DFT results

According to GGA-PBEsol, PbSn2S3 in P-3m1 has a lattice constant a of 4.086 Å and a lattice constant c of 10.04 Å.
At the optB88-vdW level, Sr2Bi2O5 in P21/m shows a calculated widest gap near the Fermi level of 2.387 eV and a calculated gap between filled and empty levels of 2.387 eV.